Crystal, Symmetry, Functional, Remark, Energy relative to the composition-weighted average of Zn5S4Te and Mg5S4Te in their I-4 forms [meV/atom]
ordered Mg0.2Zn0.8S0.8Te0.2, "P1, triclinic", HSE, doubtful: it includes the strain energy of another functional's geometry, 7.596
Mg4ZnS4Te, I-4, HSE, doubtful: it includes the strain energy of another functional's geometry, 16.50